Formula, Symmetry, Case, Method, Remark, Maximum zone-center phonon frequency (no LO-TO splitting) [cm-1]
rhombohedral ordered In0.2Ga0.8P, R3m, -, hybrid DFT (HSE06), without LO-TO splitting, 393
HfZnBi, I4/mmm, on the lattice of TiZnBi, DFT (r2SCAN), without LO-TO splitting, 196